| formula | symmetry | case | functional | remark | A_dip(⁴⁷Ti) (A∥ = A_iso + 2A_dip) [MHz] |
|---|---|---|---|---|---|
| ordered Hf0.5Zr0.5O2 | Pc | (Ga(Hf)–Ti(Hf)) defect complex, polar orthorhombic phase, Hf and Zr in alternate (001) planes, charge 0, spin 1/2, about C1 symmetry, nucleus: Ti with 7 O at 1.85 to 2.38 Å, part of the defect, 1.85 Å from the atom with the most spin | r²SCAN on HSE06 geometries | transition-metal guests' couplings missed their lab check; a lower, rearranged state exists; the orbital term is left out, and may be large; in a test radical the isotropic part was over 25% off the all-electron value | 0.18 |
| tetragonal STO | - | Mo(Ti) defect, charge 0, spin 1, about C4h symmetry, nucleus: Ti with 6 O at 1.88 to 1.99 Å, 3.9 Å from the atom with the most spin, mean of 2 alike | r²SCAN on HSE06 geometries | hardly checked against measurements for such a metal; some of the distortion may be the host's own; the orbital term is left out, and may be large; in a test radical the isotropic part was over 25% off the all-electron value | -0.38 |